First-principles data

| Crystal | Symmetry | Case | Functional | e-ph resistivity at 300 K (I ∥ ab) [μΩ-cm] | c-axis resistivity due to electron-phonon scattering at 300 K [μΩ-cm] | Electron-phonon coupling strength λ | Electron MFP at 300 K [nm] |
|---|---|---|---|---|---|---|---|
| ZrAgCu | P-6m2, #187 | - | PBEsol | 31.98 | 20.90 | 0.578 | 4.306 |
| Ba2ZnAl | R3m | - | r2SCAN | 95.98 | 204.7 | 0.699 | 2.913 |
| CuInSb | P4/nmm, #129 | on the lattice of AuInSb | PBEsol | 15.15 | 21.32 | 0.683 | 6.936 |
| Nb2AlN | P63/mmc, #194 | - | r2SCAN | 31.48 | 38.19 | 0.336 | 7.306 |